Simulation summary

| compound | symmetry | system | functional | remark | result |
|---|---|---|---|---|---|
| tetragonal Li$_5$La$_5$Si$_4$N$_{12}$ | #117 | interstitial hydrogen | r²SCAN with HSE06 band edges | further charges may be stable | (+/−) thermodynamic transition level above the valence band edge 2.39 eV; (+/−) thermodynamic transition level below the conduction band edge 1.15 eV |
| cubic ordered ZnTe$_{0.25}$Se$_{0.75}$ | #215 | interstitial selenium, defect formation energy minimized over growth conditions | r²SCAN+rVV10 with HSE06 band edges | - | defect formation energy E^f for a mid-gap Fermi level 2.38 eV |